Simulation summary

At the r2SCAN with a full core hole level, an O atom (neighbours Ga at 1.81 Å (which has 4 O), Zn at 1.88 Å (4 O), Zn at 1.96 Å (4 O)) in amorphous oxide of Ga and Zn in the atomic ratio 1:1 (undefected host, quenched structure no. 5, broadening width 1 eV, energies corrected to reproduce the experimental peak in ZnO) (remark: not checked against measurements; a learned potential made the glass) shows a cross-section at the top of the only O K-edge NEXAFS peak of 1.16 Mb.
According to PBE0-D3(BJ)//ωB97X-D3(BJ), gaseous Hf(OMe)4(py) (name: tetramethoxo(pyridine)hafnium) (remark: not checked against measurements) has a vertical ionization energy of 8.48 eV, an AIE of 7.74 eV, an EA_ad of 0.56 eV and a vertical detachment energy of the anion of 1.10 eV.
At the HISS + one-dimensional multiphonon theory with HSE06 coupling level, P on Si's site next to P on Si's site in beta-Si3N4 (space group P63/m) (net spin 1 μB at charge -1 and 0 μB at charge -2) (remark: it has rearranged away from the named sites; one charge is never the lowest (negative U); such values missed their lab check badly, and real capture can be far faster) shows a σn (direct multiphonon, 300 K, q = -1) of 3.2e-19 cm².
According to r2SCAN meta-GGA, C-site Cl at the C-core 90° partial (Shockley type, basal plane) in carborundum (SiC) (space group P63mc, #186) (4H polytype, Burgers vector 1/3⟨1-100⟩, line along ⟨11-20⟩, glide plane (0001), core structure: glide set, with the double-period reconstruction, one defect per 12.3 Å of line) (remark: this method missed its lab check in Si) has a defect–dislocation binding energy at midgap EF, q = +1 at the core and q = +3 in the bulk, positive for attraction of 3.05 eV, a defect–dislocation interaction energy at defect charge q = +2, with attraction counted as positive of 2.82 eV, a defect–dislocation interaction energy at defect charge q = +1, with attraction counted as positive of 3.62 eV, a defect–dislocation interaction energy at defect charge q = 0, with attraction counted as positive of 3.93 eV and a defect–dislocation interaction energy at defect charge q = -1, with attraction counted as positive of 4.30 eV.
At the ωB97M(2) with measured sublimation enthalpies and rev-vdW-DF2's formation energy of the solid level, the reaction 7 Al(CH3CH(CH2)CH3)3(g) + 2 Ni(CH2CHCH2)Cp(g) → Ni2Al3(s) + 2 Al(CH3CH(CH2)CH3)2(CH2CHCH2)(g) + 2 AlCp(g) + 17 CH3C(CH2)CH3(g) + 17/2 H2(g) (remark: the same calculation in ωB97M-V missed its lab check) shows a reaction enthalpy ΔH at T = 298 K of 11.48 eV.
According to GGA-PBEsol, the band of the Si-O stretch of OH bonded to Si (mixed with the motion of the slab's own bonds; the higher in wavenumber of 2 such; one mode per cell) at the reacting site before the step O-H* + O-Si(nPr)Cl2* → (O)2Si(nPr)Cl* + HCl (earlier: Si(nPr)Cl3 binds at O-H and loses Cl as HCl) on amorphous SiO2 surface carrying 4.1 × 10¹⁴ OH/cm² (cell area 1.5 nm²) (remark: such values missed their lab check in r2SCAN+rVV10; one small patch, and a learned potential made the glass) has a harmonic frequency ω of 964 cm^-1.
At the r2SCAN molecular dynamics level, one impact of a neutral 25 eV Ar atom on Si(111):H (one H per top Si atom) after exchange of 5.2 H per nm² for Cl (incident along the surface normal, aim point 0.1 Å from the topmost Si, trajectory 0.10 Å from H (1.5 Å above the top) and 0.10 Å from a top Si, T = 0 K) (remark: one trajectory, not a mean) shows a maximum recoil energy of any H target atom of 7.11 eV.
According to RPBE on rescaled r2SCAN geometries, S bound to the Rh vacancy in rhodium monosilicide (RhSi) (space group Pnma, #62) (remark: not checked against measurements) has a base-10 logarithm of the number of vacancies per host atom needed to bind half of the sulfur atoms at 100 °C of -45.2, a base-10 logarithm of the number of vacancies per host atom needed to bind half of the sulfur atoms at 400 °C of -25.4 and a base-10 logarithm of the number of vacancies per host atom needed to bind half of the sulfur atoms at 800 °C of -16.2.
At the r2SCAN+rVV10 level, a gain peak (mostly the rock of CH3 bonded to N) in the infrared difference spectrum (after less before, reacting groups only, field normal to the surface, 20 cm-1 line width) of the step SiMe3(NMe2) → SiMe3* + NMe2* on bare Ag(111) (1.2 nm² cell) (remark: such values missed their lab check in r2SCAN+rVV10; the product may have lower forms) shows a harmonic frequency ω of 1206 cm^-1.
At the ωB97X-D3(BJ) level, the homogeneous gas reaction in which VOCl3 and AlH(CH3)2 swap ligands to yield VH(O)Cl2 and Al(CH3)2Cl shows an entropy of reaction at 298 K and 1 bar of 15.1 J/(mol K) and a ΔZPE_rxn of 1.7 kJ/mol.
According to r2SCAN ΔSCF on r2SCAN+rVV10 geometries, a Mo atom (bonded to 2 O and 2 Cl, and to O of the surface) of intact adsorbed MoO2Cl2 on AlN(0001) with three OH and one H2O per four outermost Al atoms, one on each (θ = 1.00 nm⁻²) (remark: not checked against measurements; the slab has an unscreened polarization field; the surface is metastable, as it has a lower form; less sure for a transition metal in a compound) has an initial-state term of the Mo 3d5/2 BE shift against Mo with bonds to 2 O and 2 Cl in MoO2Cl2 vapour of -0.25 eV.
According to rev-vdW-DF2, a 4-atom Al cluster on hydroxylated monoclinic HfO2(-111), with 2.3 terminal OH and 2.3 bridging OH per nm² (lowest form found, unreacted with the surface) (remark: the same calculation in r2SCAN+rVV10 missed its lab check) has an energy gain per atom on clustering of isolated adatoms (positive if clustering is favourable) of 0.31 eV, an energy per atom relative to the bulk metal of 0.90 eV and a binding energy per atom relative to free atoms (positive = bound) of 2.44 eV.